wz-GaN:Be,Sn with 4.17% Be and 4.17% Sn as percentages of all cation sites, relaxed lattice parameters and positions (zero stress), one Ga44Be2Sn2N48 SQS, no configurational averaging
functional: r2SCAN+rVV10
mean Born effective charge of Ga (perpendicular to c): 2.63 e
mean Born effective charge of Ga (along c): 2.77 e
mean Born effective charge of Be (perpendicular to c): 1.88 e
mean Born effective charge of Be (along c): 1.92 e
mean Born effective charge of Sn (perpendicular to c): 3.23 e
mean Born effective charge of Sn (along c): 3.39 e

tetragonal (P42/nmc) Hf0.5Zr0.5O2:Ga with Ga at a cation-site fraction of 6.25% and compensating V_O at an O-site fraction of 1.56%, film constrained in plane to the (111) net of the polar phase, biaxially strained by +3%, own lowest-energy orientation, alloy modeled by one Hf15Zr15Ga2O63 SQS
functional: r2SCAN+rVV10
remark: the tetragonal cell is distorted, and is tetragonal only on average
mean Born effective charge of Ga: 3.28 e
mean Born effective charge of Hf: 5.16 e
mean Born effective charge of Zr: 5.31 e
mean Born effective charge of O: -2.60 e

w-GaN with Zn at 6.25% of the metal sites and charge-balancing vacancies at 2.08% of the N sites, relaxed lattice parameters and positions (zero stress), one Ga45Zn3N47 SQS, no configurational averaging
functional: r2SCAN+rVV10
mean Born effective charge of Ga (perpendicular to c): 2.60 e
mean Born effective charge of Ga (along c): 2.77 e
mean Born effective charge of Zn (perpendicular to c): 1.95 e
mean Born effective charge of Zn (along c): 1.53 e
mean Born effective charge of N (perpendicular to c): -2.61 e
mean Born effective charge of N (along c): -2.75 e

polar orthorhombic (Pca21) Hf0.5Zr0.5O2 with Ga on 12.5% of the cation sites and compensating vacancies on 3.12% of the O sites, (001) film at +2% biaxial strain, one quasi-random Hf14Zr14Ga4O62 cell
functional: r2SCAN+rVV10
remark: the polar phase is strongly distorted
mean Born effective charge of Ga: 3.42 e
mean Born effective charge of Hf: 5.15 e
mean Born effective charge of Zr: 5.24 e
mean Born effective charge of O: -2.57 e

wurtzite-type GaN with indium substituted on 16.7% of the cation sites, (0001) film, -1% biaxial strain, one Ga40In8N48 SQS
functional: r2SCAN+rVV10
mean Born effective charge of Ga (perpendicular to c): 2.65 e
mean Born effective charge of Ga (along c): 2.79 e
mean Born effective charge of In (perpendicular to c): 2.75 e
mean Born effective charge of In (along c): 2.93 e
mean Born effective charge of N (perpendicular to c): -2.66 e
mean Born effective charge of N (along c): -2.81 e

wurtzite-type GaN with boron substituted on 16.7% of the cation sites, (0001) film, -3% biaxial strain, one Ga40B8N48 SQS
functional: r2SCAN+rVV10
mean Born effective charge of Ga (perpendicular to c): 2.58 e
mean Born effective charge of Ga (along c): 2.75 e
mean Born effective charge of B (perpendicular to c): 2.35 e
mean Born effective charge of B (along c): 2.49 e
mean Born effective charge of N (perpendicular to c): -2.54 e
mean Born effective charge of N (along c): -2.71 e

Pca2₁ ZrO2 with Ga on 6.25% and Ta on 6.25% of the cation sites, relaxed lattice parameters and positions (zero stress), one Zr28Ga2Ta2O64 SQS, no configurational averaging
functional: r2SCAN+rVV10
mean Born effective charge of Ga: 3.64 e
mean Born effective charge of Zr: 5.37 e
mean Born effective charge of Ta: 6.26 e
mean Born effective charge of O: -2.66 e

wurtzite GaN with Sc on 25% of the cation sites, with the dopants filling whole columns along c, stress-free, Ga36Sc12N48 cell
functional: r2SCAN+rVV10
mean Born effective charge of Ga (perpendicular to c): 2.69 e
mean Born effective charge of Ga (along c): 2.76 e
mean Born effective charge of Sc (perpendicular to c): 3.06 e
mean Born effective charge of Sc (along c): 3.30 e
mean Born effective charge of N (perpendicular to c): -2.78 e
mean Born effective charge of N (along c): -2.89 e

wz-GaN:Li,Nb with 12.5% Li and 12.5% Nb as percentages of all cation sites, relaxed lattice parameters and positions (zero stress), one Ga36Li6Nb6N48 SQS, no configurational averaging
functional: r2SCAN+rVV10
remark: the gap is narrow, which makes responses unsure
mean Born effective charge of Ga (perpendicular to c): 2.74 e
mean Born effective charge of Ga (along c): 2.88 e
mean Born effective charge of Nb (perpendicular to c): 4.20 e
mean Born effective charge of Nb (along c): 5.12 e
mean Born effective charge of Li (perpendicular to c): 0.94 e
mean Born effective charge of Li (along c): 1.01 e

wurtzite-type GaN with scandium substituted on 41.7% of the cation sites, (0001) film, +3% biaxial strain, one Ga28Sc20N48 SQS
functional: r2SCAN+rVV10
mean Born effective charge of Ga (perpendicular to c): 2.78 e
mean Born effective charge of Ga (along c): 2.90 e
mean Born effective charge of Sc (perpendicular to c): 3.03 e
mean Born effective charge of Sc (along c): 3.45 e
mean Born effective charge of N (perpendicular to c): -2.89 e
mean Born effective charge of N (along c): -3.13 e

wurtzite GaN with Zn on 8.33% of the cation sites and Ti on 8.33% of the cation sites, (0001) film at +2% biaxial strain, one quasi-random Ga40Zn4Ti4N48 cell
functional: r2SCAN+rVV10
mean Born effective charge of Ga (perpendicular to c): 2.71 e
mean Born effective charge of Ga (along c): 2.84 e
mean Born effective charge of Zn (perpendicular to c): 1.95 e
mean Born effective charge of Zn (along c): 2.17 e
mean Born effective charge of Ti (perpendicular to c): 3.44 e
mean Born effective charge of Ti (along c): 4.16 e

monoclinic Hf0.5Zr0.5O2, space group P21/c, doped with gallium (6.25% of cation sites) and containing 1.56% compensating oxygen vacancies, relaxed lattice parameters and positions (zero stress), one Hf15Zr15Ga2O63 SQS, no configurational averaging
functional: r2SCAN+rVV10
mean Born effective charge of Ga: 3.49 e
mean Born effective charge of Hf: 5.13 e
mean Born effective charge of Zr: 5.23 e
mean Born effective charge of O: -2.58 e

wz-GaN:Ca,Zr with 4.17% Ca and 4.17% Zr as percentages of all cation sites, relaxed lattice parameters and positions (zero stress), one Ga44Ca2Zr2N48 SQS, no configurational averaging
functional: r2SCAN+rVV10
mean Born effective charge of Ga (perpendicular to c): 2.66 e
mean Born effective charge of Ga (along c): 2.79 e
mean Born effective charge of Ca (perpendicular to c): 2.17 e
mean Born effective charge of Ca (along c): 2.30 e
mean Born effective charge of Zr (perpendicular to c): 3.75 e
mean Born effective charge of Zr (along c): 4.28 e

wz-GaN:Ca,Zr with 8.33% Ca and 8.33% Zr as percentages of all cation sites, (0001) film, +2% biaxial strain, one Ga40Ca4Zr4N48 SQS
functional: r2SCAN+rVV10
mean Born effective charge of Ga (perpendicular to c): 2.71 e
mean Born effective charge of Ga (along c): 2.80 e
mean Born effective charge of Ca (perpendicular to c): 2.14 e
mean Born effective charge of Ca (along c): 2.42 e
mean Born effective charge of Zr (perpendicular to c): 3.82 e
mean Born effective charge of Zr (along c): 4.48 e

wz-GaN:Mg,Nb with 33.3% Mg and 16.7% Nb as percentages of all cation sites, relaxed lattice parameters and positions (zero stress), one Ga24Mg16Nb8N48 SQS, no configurational averaging
functional: r2SCAN+rVV10
mean Born effective charge of Ga (perpendicular to c): 2.78 e
mean Born effective charge of Ga (along c): 2.83 e
mean Born effective charge of Nb (perpendicular to c): 4.05 e
mean Born effective charge of Nb (along c): 4.40 e
mean Born effective charge of Mg (perpendicular to c): 1.85 e
mean Born effective charge of Mg (along c): 2.12 e

polar orthorhombic (Pca21) ZrO2 with Ga on 6.25% of the cation sites and compensating vacancies on 1.56% of the O sites, relaxed lattice parameters and positions (zero stress), one Zr30Ga2O63 SQS, no configurational averaging
functional: r2SCAN+rVV10
mean Born effective charge of Ga: 3.50 e
mean Born effective charge of Zr: 5.34 e
mean Born effective charge of O: -2.65 e